Computed values

- cubic B₆O₁₃Zn₄ in I-43m: r2SCAN heat of formation -2.31 eV/atom
- rhombohedral CrFeLi₂O₄ in R-3m: r2SCAN+U heat of formation -2.16 eV/atom
- C14 Laves phase Re₂Zr: r2SCAN heat of formation -0.41 eV/atom
- tetragonal Au₂Ga₂Sb in I4/mmm: PBEsol heat of formation -0.10 eV/atom
- tetragonal CdPtSn in P4/nmm: r2SCAN heat of formation -0.41 eV/atom
- Ti2SnB in P63/mmc: r2SCAN heat of formation -0.56 eV/atom
- monoclinic Al₂KTe₄Tl in Cc: r2SCAN heat of formation -0.76 eV/atom
- rhombohedral Ni₂S₃Tl in R-3m: r2SCAN+rVV10 heat of formation -0.49 eV/atom
- Y2RuIn in Fm-3m: r2SCAN heat of formation -0.40 eV/atom
- hexagonal Al₃Ni₂Yb in P6/mmm: r2SCAN heat of formation -0.57 eV/atom
- hexagonal CFO₃RbSr in P-6m2: r2SCAN heat of formation -2.60 eV/atom
- hexagonal AcGeHMg in P-6m2: HSE06 heat of formation -0.72 eV/atom
- Li6BeO4 in Fd-3m: r2SCAN heat of formation -2.15 eV/atom
- YZrSe2 in R-3m: PBEsol heat of formation -1.49 eV/atom
- Li2Pd in I4/mmm: r2SCAN heat of formation -0.32 eV/atom
- rhombohedral BrCa₂P in R-3m: r2SCAN heat of formation -1.81 eV/atom